Simulation summary

HSE06 predicts that Cl on O's site next to Mg on Zr's site in monoclinic ZrO2 (space group P21/c) (charge -2, spin 1/2, on the O site with 3 Zr at a mean 2.09 Å, about C1 symmetry, nucleus: Zr with 7 O at 2.05 to 2.29 Å, 3.29 Å from the atom with the most spin) (remark: not checked against measurements) has a ⁹¹Zr quadrupole coupling constant C_Q of -21.3 MHz and a nuclear quadrupole coupling asymmetry η of 0.19.